At the r2SCAN level, silver zinc phosphate (I-4, tetragonal) ((001) in-plane biaxial strain of -0.8%) (remark: without LO-TO splitting) shows a maximum zone-center phonon frequency (no LO-TO splitting) of 1021 cm-1.
At the optB88-vdW level, ZrTiTe4 (P2/m, monoclinic) (at p = 1.5 GPa) (remark: without LO-TO splitting) shows a maximum zone-center phonon frequency (no LO-TO splitting) of 242 cm-1.
At the vdW-DF-cx level, Au7Si (Fm-3m) (remark: without LO-TO splitting) shows a maximum zone-center phonon frequency (no LO-TO splitting) of 172 cm-1.
According to HSE06, SrMgAg2In2 (P-3m1, trigonal) (remark: without LO-TO splitting) has a maximum zone-center phonon frequency (no LO-TO splitting) of 178 cm-1.